Computed values

* the reaction HCOOH* + F* → HCOO* + HF* on Pt(111): r2SCAN+rVV10//rev-vdW-DF2 (remark: not checked against measurements) ΔE_r (each adsorbed species calculated separately) -0.60 eV
* zinc-blende ZnSe [F-43m], Al on Zn's site next to Li on Zn's site, charge 0, Cs symmetry, local vibrational mode: the 5th highest of 6: r²SCAN isotope shift Δω of the harmonic mode frequency for the ⁶Li defect relative to the ⁷Li defect 0.5 cm-1
* fluorite calcium fluoride, yttrium-fluorine pair (Y_Ca–F_i), in its lowest form at each charge: DD-r2SCAN (remark: the supercell may bias an open shell's anisotropy; not checked against measurements) biaxial strain coefficient of the defect formation energy ((001) plane, tensile positive), lowest value over all orientations, charge state +1, Fermi energy at the valence-band edge -54 meV/%, largest (most positive) strain derivative of the formation energy among defect orientations, (001) biaxial tension, charge state +1, Fermi level at the valence band maximum -48 meV/%, strain derivative of the defect formation energy for uniaxial stress along [110] (tensile strain positive), charge state +1, E_F at the VBM, minimum over defect orientations -33 meV/%, max. dE_f/dε over orientations (uniaxial stress ∥ [110], tensile ε > 0, q = +1, E_F = E_VBM) 6 meV/%
* gold [Fm-3m, No. 225], carbon interstitial (C_i), under 1 bar each of CH4 and H2, if no compound forms: RPBE on rescaled r2SCAN geometries (remark: the same calculation in r2SCAN missed its lab check on heats of solution) log10 of the carbon solubility (atoms per host atom) at 100 °C -63.9, log10 of the carbon solubility (atoms per host atom) at 400 °C -33.0, log10 of the carbon solubility (atoms per host atom) at 800 °C -18.4
* fluorinated α-Al2O3(0001) with 5.1 terminal and 5.1 bridging F per nm², etch step *AlF2 + *O + HF(g) + H2O(g) → *AlF2-F + *O-H + H2O(g) (HF splitting its H-F bond over AlF2 and O, with H2O as the proton's relay), 1.37 nm² cell: rev-vdW-DF2//r2SCAN+rVV10 (remark: not checked against measurements; a barrierless path may exist; a better way to the gas may need less; a higher saddle may lie on the way; no saddle was found; other bonds change too; the product isn't quite the equation's) activation energy E_a referenced to the path's starting point 1.75 eV
* nitrogen diffusion along the CSL heterointerface of Cu(111) and O-terminated low-quartz SiO2(0001), matched at 4:1 surface cells, rotated by 0°, SiO2 strained by 2.8% and 2.8%: r²SCAN (remark: this method missed its lab check; an idealized interface; some host atoms leave their sites in the lowest form) ΔE_seg (reference: most stable solute site in bulk Cu, negative = segregation favored) -0.62 eV
* dissociation of adsorbed Cu(CH3C(O)CHC(CH2)O) into adsorbed Cu and adsorbed CH3C(O)CHC(CH2)O on the Al/Cu-terminated (001) surface of η2-CuAl, indexed with b < c < a: RPBE//rev-vdW-DF2 activation barrier relative to the adsorbed reactant 0.46 eV
* a-In-Zn-O (cation ratio In:Zn = 1:3), O atom (bonded to 2 In and 2 Zn at 1.95 to 2.31 Å), defect-free, quenched sample 7: LAK on r2SCAN geometries (remark: such values missed their lab check; a learned potential made the glass) C_Q(¹⁷O) 1.61 MHz
* Co(iPr-dad)2 adsorbed on Co/Si-terminated CoSi(100) precovered with 15.4 Si per nm², 1.56 nm² cell, iPr-dad: 1,4-diisopropyl-1,4-diazabutadiene: optB88-vdW//rev-vdW-DF2 (remark: the same calculation in rev-vdW-DF2 missed its lab check on clean surfaces; the surface itself rearranges; an adsorbed state may be short-lived; the layer is metastable) E_ads (negative if bound) -2.82 eV
* adsorbed Pt atom (Pt_ad) on free-standing monolayer 1T-PtS2: r2SCAN+rVV10 stable charge state at midgap Fermi level 0.00 e
* interstitial H atom close to the interface of a-Al2O3 with bixbyite-type In2O3(001), 0.6 Å into the amorphous Al2O3 from interface 2, bonded to 1 O at charge +1, bonded to 2 Al at charge -1: TASK (remark: one site in one model; shallow levels aren't counted) stable defect charge q over the entire band gap of bixbyite-type In2O3 1 e
* reaction of adsorbed Si2H6 with adsorbed F to form adsorbed SiH3SiH2 and HF on the Si-terminated (210) surface of HfSi (lattice constants b < c < a): r2SCAN+rVV10//rev-vdW-DF2 (remark: not checked against measurements; an adsorbate has partly split) ΔE_r (each adsorbed species calculated separately) 1.09 eV
* a-Ga-Zn-O (cation ratio Ga:Zn = 1:5), Ga atom (with a share of the trapped electrons; neighbours O at 1.91, 1.93 and 1.94 Å; nearest metal Zn at 2.54 Å; 1.44 Å from the defect) at an O vacancy with one H 2.1 Å away (charge -1; as H on metal; the missing O was bonded to 1 Ga and 2 Zn; the metals nearest to the vacant site are Ga at 1.4 Å, Zn at 1.7 Å, Zn at 1.7 Å, Zn at 2.9 Å and Ga at 3.2 Å): r²SCAN (remark: not checked against measurements; a learned potential made the glass; metals trap two of the electrons, and in HSE06 such forms are almost never as stable as charge +1; without the cell's charged background, about 0.2 eV higher per unit of positive charge; with the core hole its sign may differ) Ga 1s binding energy shift in the initial-state approximation, relative to the Ga mean in the pristine film 0.16 eV, ΔE_B(Ga 1s, initial state) with respect to the same site in the defect-free cell 0.27 eV
* third transition structure of water cleaving the Si-N bond of Si(OH)3-NHSi(CH3)3 (SiCN cluster model) with help from H3PO4 in aqueous solution, 3 further explicit waters, etchant at 1 mol/L, associative path; at this point: Si-N breaks: ωB97M-V/SMD//B3LYP-D4 Si(central)–N(leaving) Wiberg index 0.15, central Si atomic charge (IAO) 1.91 e, IAO-derived partial atomic charge on the N being displaced -0.98 e
* amorphous In-Ga-Zn-O (In:Ga:Zn = 2:1:1), In atom (bonded to 6 O at 2.11 to 2.25 Å), defect-free, quenched sample 8: LAK on r2SCAN geometries (remark: such values missed their lab check, which had only other elements; a learned potential made the glass) ¹¹⁵In quadrupole coupling C_Q (eQV_zz/h) 101 MHz
* wurtzite aluminum nitride [P6_3mc, No. 186], boron-calcium pair (B_Al–Ca_Al), in its lowest form at each charge: DD-r2SCAN (remark: not checked against measurements) relaxation volume in charge state -1 with the Fermi level at the valence band maximum 6.5 Å³, defect relaxation volume in charge state -1 at E_F = E_CBM -0.5 Å³, gradient of formation energy against tensile biaxial strain, (001) plane, charge -1, p-type limit (E_F at VBM) -357 meV/%, strain derivative of the defect formation energy for uniaxial stress along [100] (tensile strain positive), charge state -1, E_F at the VBM, minimum over defect orientations -176 meV/%, max. dE_f/dε over orientations (uniaxial stress ∥ [100], tensile ε > 0, q = -1, E_F = E_VBM) -28 meV/%
* HfO2 (polar orthorhombic, No. 29) doped with Al on 3.12% of cation sites and H on 1.56% of anion sites, stress-free, one quasi-random Hf31AlO63H cell: HSE06 (remark: not checked against measurements) average ion-clamped dielectric constant ε_∞ 4.40
* wurtzite ZnO with Sc on 8.33% of the cation sites and compensating vacancies on 4.17% of the cation sites, stress-free, one quasi-random Zn42Sc4O48 cell: r2SCAN+rVV10 a-axis lattice constant 3.266 Å, cell length c 5.112 Å
* amorphous In-Ga-Zn oxide (In:Ga:Zn = 2:1:3), O atom (neighbours Zn at 1.93 Å (which has 4 O), Zn at 1.95 Å (5 O), In at 2.05 Å (5 O)), defect-free, quenched sample 4, 1 eV broadening, energy scale calibrated to ZnO's measured peak: LAK with a full core hole on r2SCAN geometries (remark: not checked against measurements; a learned potential made the glass) O K-edge absorption cross section at the 1st of 2 peaks 1.00 Mb, σ_peak (O K-edge, 2nd of 2 peaks) 0.90 Mb
* Pt3Ge2 [Cmcm]: r²SCAN (remark: not checked against measurements; the lattice has imaginary phonons at 295 K in one or more functionals) open Fermi surface sheets as a percentage of total Fermi surface area 93 %, S_e,closed/S_FS (area ratio, closed electron pockets to total Fermi surface) 5 %, relative Fermi surface area of closed hole-like pockets 2 %
* am-Ga2O3, O atom (bonded to 3 Ga; 3.73 Å from the defect) at interstitial H (charge -1; as H on metal; nearest metals Ga at 1.6 Å, Ga at 2.8 Å, Ga at 2.9 Å, Ga at 3.0 Å and Ga at 3.2 Å): r²SCAN (remark: such values missed their lab check; a learned potential made the glass; usually not the lowest form at this charge) C_Q(¹⁷O) 3.94 MHz, quadrupolar asymmetry 0.34
* hydroxylated m-ZrO2(-111) at a bridging OH coverage of 4.5 nm⁻², C atom (bonded to H and 2 N; C-N 1.33 to 1.34 Å) of intact adsorbed 1,2,4-triazole, coverage 0.75 per nm²: r2SCAN+rVV10 interatomic distance between bonded C and H atoms 1.08 Å, height along the surface normal, measured from the adsorbate-free slab's topmost heavy atom 2.7 Å
* m-phase Hf0.5Zr0.5O2 (P21/c) with a tin content of 6.25% of all cations, clamped to the polar phase's (111) plane at +2% biaxial strain, in its own lowest orientation, one quasi-random Hf15Zr15Sn2O64 cell: HSE06 on r2SCAN+rVV10 geometries (remark: not checked against measurements) total energy relative to the ferroelectric orthorhombic (Pca2_1) film -0.9 meV per formula unit
* Si(111) slab with F surface coverage of 19.5 atoms per square nanometre, built from the bare (2×2) surface with adatoms and rest atoms, removal of one surface atom as SiF2(g), 1.53 nm² cell: HSE06//r2SCAN+rVV10 (remark: not checked against measurements; a rebuilt layer, which a real surface needn't reach; an upper bound) removal energy of the most easily removed site found, with surface species providing any ligands 1.77 eV
* purple plague [Fm-3m, No. 225], bromine interstitial (Br_i), under 1 bar each of HBr and H2, if no compound forms: r²SCAN (remark: not checked against measurements; the lowest interstitial has a host atom off its site, which may take a high barrier to reach; in the undisturbed crystal it would dissolve less, bind to vacancies much more strongly and perhaps move faster) log₁₀ solubility of Br (Br/host atomic ratio) at 100 °C -51.9, log₁₀ solubility of Br (Br/host atomic ratio) at 400 °C -30.6, log₁₀ solubility of Br (Br/host atomic ratio) at 800 °C -20.7
* a-In-Zn-O (cation ratio In:Zn = 1:2), O atom (of a hydroxyl; neighbours In at 2.10 Å (which has 6 O), Zn at 2.11 Å (4 O), Zn at 2.43 Å (5 O); H at 0.968 Å; 0.97 Å from the defect) at interstitial H (charge +1; as a hydroxyl; nearest metals Zn at 2.5 Å, In at 2.6 Å, Zn at 2.6 Å, Zn at 2.6 Å and In at 3.0 Å), 1 eV broadening, energy scale calibrated to ZnO's measured peak: r2SCAN with half a core hole (remark: such values missed their lab check; a learned potential made the glass; includes a lasting rearrangement of the glass) O K-edge absorption onset at a cross section of 0.25 Mb 533.31 eV, intensity-weighted mean energy of the O K-edge absorption (528–548 eV) 539.93 eV, O K-edge XAS peak position (1st of 3 peaks) 536.4 eV, energy of the 2nd of 3 maxima in the oxygen K-edge X-ray absorption spectrum 539.1 eV, O K-edge photoabsorption peak location (no. 3 of 3) 542.2 eV
* Si3Ge (space group P-4m2) in which Tl replaces 1.04% of the Si atoms (3.8×10²⁰ cm⁻³), ordered alloy, periodic array of neutral dopants, site beside 2 Si and 2 Ge, at the undoped r2SCAN lattice, site symmetry mm2, no spin-orbit coupling: TASK on r2SCAN geometries (remark: not checked against measurements; another form is close in energy, and other methods may prefer it) VBM energy of the doped crystal relative to the pristine VBM, after alignment at the host cores 0.169 eV, spectral weight retained by the valence band edge 78 %, atom-projected weight of Tl at the valence band edge E_V 7.0 %, host-core-aligned shift of the conduction band minimum (CBM) with doping 0.024 eV, unfolded spectral weight of the conduction band minimum 98 %, Tl character at the bottom of the conduction band 0.4 %
* In on Hf's site near the interface of amorphous HfO2 on amorphous InGa3Zn2O8, 5.7 Å into the amorphous HfO2 from interface 1, at a site bonded to 7 O: TASK (remark: one site in one model; involves a charge at which the stack's own anions bond to each other; the same calculation in HSE06 missed its lab check) U_eff (q = 0) -0.41 eV
* WS2, recoiling W atom, 2H polytype, bonded to 6 S, 150-atom cell at 0 K, at r2SCAN+rVV10's lattice, kicked about 3° off [-1010], 38° from pointing at a bonded neighbour, on a line that passes 1.5 Å from the S atom 1.9 Å ahead, one trajectory after a recoil of 32.6 eV: RPBE on r2SCAN geometries (remark: not checked against measurements; may be off, as a trajectory didn't conserve energy well) trajectory's peak potential energy above that of the defect-free crystal 25.96 eV
* As dangling bond (backed by two Ga and one Al) with added NH2 near the interface of Al2O3 on As-terminated GaAs(001), 1.0 Å into the GaAs from interface 2, the lower As-terminated (001) face of GaAs against Al2O3: r²SCAN (remark: one site in one model; one charge is only metastable; a lower structure may be missing; the passivant also bonds to other atoms; includes a wider rearrangement of the stack; the same calculation in HSE06 missed its lab check) +1/0 CTL relative to the GaAs VBM -1.78 eV
* Ga7AlAs8 [F-43m, No. 216], iron incorporated on the aluminum sublattice (Fe_Al), an ordered alloy: r²SCAN d_NN(Fe–As) at q = 0 2.41 Å, off-centre displacement of the Fe atom at charge 0 0.01 Å, d_NN(Fe–As) at q = -1 2.41 Å, off-centre displacement of the Fe atom at charge -1 0.02 Å
* Ti2AlC [P6_3/mmc, No. 194], niobium incorporated on the titanium sublattice (Nb_Ti): r²SCAN (remark: not checked against measurements) dissolution energy of Nb with elemental bulk Nb and Ti as reference states 0.29 eV